Computed values

KTlCu2Br2Cl2 [C2, No. 5] was studied in r2SCAN, where its average nearest-neighbor distance for chlorine atoms equals 2.127 Å and its average nearest-neighbor distance for bromine atoms equals 2.259 Å.